Calculated properties

With PBE, we obtain for the (10-10) surface of SnGe (P-3m1) (7.6 Å film, hydrogen-capped) a distance between the slab's top and bottom atomic planes, not counting H of 5.268 angstrom and a minimum pair distance r_min (H atoms omitted) of 2.489 angstrom.

Calculations on a (111)-oriented surface of silicon (slab thickness 12.6 Å, H-passivated) with PBE yield a distance between the slab's top and bottom atomic planes, not counting H of 10.21 angstrom and a minimum pair distance r_min (H atoms omitted) of 2.361 angstrom.

Calculations on a (110)-oriented surface of zincblende Si0.5Ge0.5 (slab thickness 9.8 Å, H-passivated) with PBEsol yield a distance between the slab's top and bottom atomic planes, not counting H of 7.804 angstrom and a minimum pair distance r_min (H atoms omitted) of 2.390 angstrom.

Calculations on a (11-20)-oriented surface of R8 germanium (slab thickness 7.5 Å, H-passivated) with PBE yield a distance between the slab's top and bottom atomic planes, not counting H of 6.962 angstrom and a minimum pair distance r_min (H atoms omitted) of 2.435 angstrom.